Computed values

Formula & System & Theory & Remark & Transition-state energy relative to the initial state, excluding zero-point energy [eV] \\
\hline
O diffusion into the Al/Ni-terminated NiAl(110) surface & weakest-bound O_ads of 4 per cell (5.7 atoms nm⁻²), starting in the first 2.15 Å below the surface and ending 2.15–4.3 Å below it, both at minimum-energy sites, coadsorbates staying on the surface & RPBE on rescaled rev-vdW-DF2 geometries & not checked against measurements; not the effective barrier, as the route passes a lower minimum that would trap the atom & 1.05 \\
outward diffusion of F at the stepped Rh(211) surface & the most weakly bound atom of an adsorbed layer of 5.6 F atoms/nm² (4 per cell), with the others left on the surface, from its most stable site 2.15 to 4.3 Å deep to that up to 2.15 Å deep & rev-vdW-DF2 & not checked against measurements; the saddle leads to a state with a displaced host atom; not the effective barrier, as the route passes a lower minimum that would trap the atom & 0.29 \\
P out-diffusion at the Mo(111) surface & P coverage 1.9 nm⁻², outward, lowest-energy site at 2.15–4.3 Å depth → lowest-energy surface site & r2SCAN+rVV10 on rescaled rev-vdW-DF2 geometries & not checked against measurements; run without spin, though it may be magnetic; metastable, as a structure with a displaced host atom lies over 1 eV lower; the saddle leads to a state with a displaced host atom; not the effective barrier, as the route passes a lower minimum that would trap the atom & 0.19 \\
inward diffusion of O at the Si/Ti-terminated TiSi(210) surface & axes b < c < a, the most weakly bound atom of an adsorbed layer of 5.1 O atoms/nm² (5 per cell), with the others left on the surface, from its most stable site up to 2.15 Å deep to that 2.15 to 4.3 Å deep & BEEF-vdW on rescaled rev-vdW-DF2 geometries & not checked against measurements; not the effective barrier, as the route passes a lower minimum that would trap the atom & 1.37 \\
F diffusion into the Ni/Si-terminated NiSi(010) surface & with b < a < c, F loading of 1.7 atoms/nm², from the most stable site in the first 2.15 Å beneath the surface to the most stable site 2.15–4.3 Å beneath it & BEEF-vdW on rescaled rev-vdW-DF2 geometries & not checked against measurements; metastable, as a structure with a displaced host atom lies lower; a lower route may have been missed; the saddle leads to a state with a displaced host atom; not the effective barrier, as the route passes a lower minimum that would trap the atom & 0.69 \\
P diffusion from below toward the Si-terminated (111) facet of C54 TiSi$_2$ & axes a < b < c, 1.5 P atoms/nm², from its most stable site 2.15 to 4.3 Å deep to that up to 2.15 Å deep & BEEF-vdW on rescaled rev-vdW-DF2 geometries & not checked against measurements; the clean surface is partly reconstructed; metastable, as a structure with a displaced host atom lies over 1 eV lower; the saddle leads to a state with a displaced host atom; not the effective barrier, as the route passes a lower minimum that would trap the atom & 0.03 \\
migration of the Cl atom from a deeper site toward the Si-terminated (10$\bar{1}$2) surface of TaSi$_2$ & 1.0 Cl atoms/nm², from the most stable subsurface site within 2.15 Å of the surface to the most stable surface site & r2SCAN+rVV10 on rescaled rev-vdW-DF2 geometries & not checked against measurements; a host atom moved far off its site; metastable, as a structure with a displaced host atom lies over 1 eV lower; the saddle leads to a state with a displaced host atom; not the effective barrier, as the route passes a lower minimum that would trap the atom & 0.25 \\
O in-diffusion at the N-terminated ε-TaN(10$\bar{1}$1) surface & 1.2 O/nm², most stable site at depth ≤ 2.15 Å → most stable site at 2.15–4.3 Å depth & rev-vdW-DF2 & not checked against measurements; metastable, as a structure with a displaced host atom lies lower; a lower minimum on the outer side makes the barrier from there higher; the saddle leads to a state with a displaced host atom; not the effective barrier, as the route passes a lower minimum that would trap the atom & 1.50 \\
inward diffusion of O at the Pt(111) surface & the most weakly bound atom of an adsorbed layer of 14.8 O atoms/nm² (7 per cell), with the others left on the surface, from its most stable site on the surface to that up to 2.15 Å deep & r2SCAN+rVV10 on rescaled rev-vdW-DF2 geometries & not checked against measurements; metastable, as a structure with a displaced host atom lies over 1 eV lower; the saddle leads to a state with a displaced host atom; not the effective barrier, as the route passes a lower minimum that would trap the atom & 0.31 \\
outward diffusion of Cl at the Mo/Si-terminated tetragonal MoSi2(110) surface & 1.9 Cl atoms/nm², from its most stable site 2.15 to 4.3 Å deep to that on the surface & rev-vdW-DF2 & not checked against measurements; metastable, as a structure with a displaced host atom lies over 1 eV lower; a lower route may have been missed; the saddle leads to a state with a displaced host atom; not the effective barrier, as the route passes a lower minimum that would trap the atom & 0.33 \\
inward diffusion of H at the TiN(100) surface & weakest-bound H_ads of 7 per cell (9.8 atoms nm⁻²), starting in the first 2.15 Å below the surface and ending 2.15–4.3 Å below it, both at minimum-energy sites, coadsorbates staying on the surface & r2SCAN+rVV10 on rescaled rev-vdW-DF2 geometries & not checked against measurements; metastable, as a structure with two adatoms bonded lies lower; not the effective barrier, as the route passes a lower minimum that would trap the atom & 1.62 \\
inward diffusion of N at the Al-terminated Al3Ti(110) surface & the most weakly bound atom of an adsorbed layer of 10.0 N atoms/nm² (7 per cell), with the others left on the surface, from its most stable site up to 2.15 Å deep to that 2.15 to 5 Å deep & r2SCAN+rVV10 on rescaled rev-vdW-DF2 geometries & not checked against measurements; the layer reconstructs the surface, and other reconstructions may be lower; a whole plane shifted sideways, so it may depend on the slab's size; metastable, as a structure with a displaced host atom lies lower; the saddle leads to a state with a displaced host atom; not the effective barrier, as the route passes a lower minimum that would trap the atom & 1.54 \\